* LuSbO$_4$ (C2/c, No. 15): HSE06 theoretical bandgap energy 4.0 eV
* NaZr$_2$Se$_3$ (P$\bar{6}$m2, No. 187): PBEsol net spin moment 0.0 μ_B/atom
* Li3Zn (Fm-3m): r2SCAN flat-surface absorptance averaged over the solar spectrum 12 %, −ε′/ε″ (300 nm) 0.98, reflectance (300 nm) 49 %, visible light transmittance of a film 10 nm thick 63 %
* BaSrPt$_2$P$_2$ (P$\bar{3}$m1, No. 164): r²SCAN+rVV10 net spin moment 0.0 μ_B/atom